At the r²SCAN level, Co13 Fe4 Nd2 (R3m) shows a bulk modulus B_0 of 134 GPa.
At the r²SCAN+U level, O28 Ru1 Si8 Ti7 (P1) shows a bulk modulus B_0 of 174 GPa.
At the r²SCAN level, sigma-phase Ta2Al shows a bulk modulus B_0 of 185 GPa.
According to r²SCAN+rVV10, Al1 Te2 Tl1 (I4/mcm) has a bulk modulus B_0 of 29 GPa.
According to r²SCAN+rVV10, Ba1 Pd2 Zn3 (P6/mmm) has a bulk modulus B_0 of 84 GPa.
At the r²SCAN+D4 level, NbWS4 (Pm) shows a bulk modulus B_0 of 54 GPa.
When P4S3 (Pnma) is measured, the bulk modulus is 5.9 GPa (α, 298 K, isothermal). According to r²SCAN+rVV10, alpha-P4S3 has a bulk modulus B_0 of 11 GPa.
According to r²SCAN, Co1 Si1 Ta1 (Pnma) has a bulk modulus B_0 of 253 GPa.
At the r²SCAN level, Ba3Pd4P4 (Pmmm) shows a bulk modulus B_0 of 84 GPa.
At the r²SCAN level, Ga8BiAs7 (F-43m) shows a bulk modulus B_0 of 67 GPa.
According to r²SCAN, Cd24 O32 Ru1 Zn7 (Cm) has a bulk modulus B_0 of 115 GPa.
At the r²SCAN level, Hf1 Ta2 (I4/mmm) shows a bulk modulus B_0 of 152 GPa.
According to r²SCAN, Cs2 Ge3 O9 Zr1 (P63/m) has a bulk modulus B_0 of 62 GPa.
At the r²SCAN+rVV10 level, Ag1 In1 S5 Zn3 (C2221) shows a bulk modulus B_0 of 74 GPa.
At the r²SCAN level, Hf6 In1 N3 (P21/m) shows a bulk modulus B_0 of 164 GPa.
At the r²SCAN+rVV10 level, Mn2GeSe4 (Pnma) shows a bulk modulus B_0 of 54 GPa.